First-principles data

| Compound | Space group | System | Functional | d_min(Si–Si) [Å] |
|---|---|---|---|---|
| Ga13Si2Al5B5As25 | P1 | close pair | PBEsol | 3.844 |
| Sr2Ga6Al7Si | P1 | middle pair | r2SCAN | 3.435 |
| Cr16Si2Al9 | Imm2 | middle pair | r2SCAN | 3.158 |
| La6Pd9Au3Si2Sb10 | P1 | middle pair | r2SCAN | 4.253 |
| Au2SiSb5Se6 | P1 | middle pair | PBEsol | 4.038 |